DFT results

intermetallic Sc<sub>12</sub>RhIn<sub>3</sub> (P4/mmm, tetragonal) | r²SCAN | states at the Fermi level: 0.75 per eV per atom
Zr4PdZn3 (P4/mmm) | r²SCAN | states at the Fermi level: 0.49 per eV per atom
Fe6Co5Ir (Immm) | r²SCAN | states at the Fermi level: 0.42 per eV per atom
LaY2Ir7Cu2 (R-3m) | r²SCAN | states at the Fermi level: 0.60 per eV per atom
manganese niobium sulfide MnNb<sub>3</sub>S<sub>6</sub> (P6<sub>3</sub>22, hexagonal) | r²SCAN | states at the Fermi level: 0.33 per eV per atom
niobium silicide Nb<sub>5</sub>Si<sub>4</sub> (P6<sub>3</sub>/mcm, hexagonal) | r²SCAN | states at the Fermi level: 0.44 per eV per atom
intermetallic Pd<sub>6</sub>PtAg (Fm-3m, cubic) | r²SCAN | states at the Fermi level: 1.37 per eV per atom
intermetallic Zr<sub>6</sub>TiBi<sub>2</sub> (P-62m, hexagonal) | r²SCAN | states at the Fermi level: 0.51 per eV per atom
barium gold bismuth arsenide BaAu<sub>2</sub>BiAs (P2<sub>1</sub>/m, monoclinic) | r2SCAN+rVV10 | states at the Fermi level: 0.25 per eV per atom
intermetallic W<sub>2</sub>Rh<sub>2</sub>Pt (C2/c, monoclinic) | r²SCAN | states at the Fermi level: 0.67 per eV per atom
ScPdAg2 (F-43m) | r²SCAN | states at the Fermi level: 0.49 per eV per atom
titanium aluminum oxide Ti<sub>6</sub>Al<sub>2</sub>O (P-3m1, trigonal) | r²SCAN | states at the Fermi level: 0.68 per eV per atom
ZrAuSn2 (P4/mmm) | r²SCAN | states at the Fermi level: 0.47 per eV per atom
intermetallic Yb<sub>3</sub>Pd (Pnma, orthorhombic) | r²SCAN | states at the Fermi level: 0.89 per eV per atom
ScCdSn (Cmmm) | r²SCAN | states at the Fermi level: 0.43 per eV per atom
ordered Rb<sub>0.5</sub>K<sub>1.5</sub>PtAs (Pm, monoclinic) | r2SCAN+rVV10 | states at the Fermi level: 0.28 per eV per atom
intermetallic Sc<sub>6</sub>Ag<sub>5</sub>Zn (Cmmm, orthorhombic) | r²SCAN | states at the Fermi level: 0.67 per eV per atom
tantalum rhodium telluride TaRhTe<sub>4</sub> (Pmn2<sub>1</sub>, orthorhombic) | r2SCAN+rVV10 | states at the Fermi level: 0.13 per eV per atom
intermetallic Ta<sub>2</sub>NbZn (P2<sub>1</sub>/m, monoclinic) | r²SCAN | states at the Fermi level: 0.88 per eV per atom
intermetallic Rh<sub>2</sub>In<sub>2</sub>Ga (P4/mbm, tetragonal) | r²SCAN | states at the Fermi level: 0.51 per eV per atom
intermetallic LaPd<sub>2</sub>Ga<sub>2</sub> (P4/nmm, tetragonal) | r²SCAN | states at the Fermi level: 0.65 per eV per atom
intermetallic Sc<sub>2</sub>CrMn<sub>3</sub> (C2, monoclinic) | r²SCAN | states at the Fermi level: 0.82 per eV per atom
intermetallic Sc<sub>6</sub>PdZn<sub>5</sub> (Cmmm, orthorhombic) | r²SCAN | states at the Fermi level: 0.67 per eV per atom
intermetallic Ca<sub>3</sub>Sn<sub>5</sub> (Cmcm, orthorhombic) | r²SCAN | states at the Fermi level: 0.36 per eV per atom
intermetallic CaCu<sub>2</sub> (P6/mmm, hexagonal) | r²SCAN | states at the Fermi level: 0.39 per eV per atom
TaCrCo (Imma) | r²SCAN | states at the Fermi level: 0.91 per eV per atom
Mg2MoRu (P4mm) | r²SCAN | states at the Fermi level: 0.30 per eV per atom
SrIr2Sn2 (I4/mmm) | r²SCAN | states at the Fermi level: 0.64 per eV per atom
potassium silver fluoride K<sub>4</sub>Ag<sub>3</sub>F<sub>10</sub> (I4/mmm, tetragonal) | r²SCAN | states at the Fermi level: 0.24 per eV per atom
Sc2Ni2Zn3 (C2/m) | r²SCAN | states at the Fermi level: 0.55 per eV per atom
intermetallic Pd<sub>2</sub>Cu (P6<sub>3</sub>/mmc, hexagonal) | r²SCAN | states at the Fermi level: 1.15 per eV per atom
TiV<sub>3</sub>C<sub>2</sub>As<sub>2</sub> (P3m1, trigonal) | r²SCAN | states at the Fermi level: 0.32 per eV per atom